## H-covered Ru(0001) (θ = 1 ML, fcc sites), surface Ru atom (bonded to 3 H and 9 Ru, and to C of the adsorbate; 0.2 Å above the adsorbate-free surface's top heavy atom) beside intact adsorbed CH3, areal coverage of 0.99 per square nanometer
PBEsol ΔSCF on r²SCAN+rVV10 geometries results
remark: at best metastable, as a reacted form is lower
core-level Ru 3d5/2 binding energy (from the Fermi level, calibrated to one measured line): 279.87 eV
core-level Ru 3d5/2 binding-energy shift (relative to the substrate's own line): -0.12 eV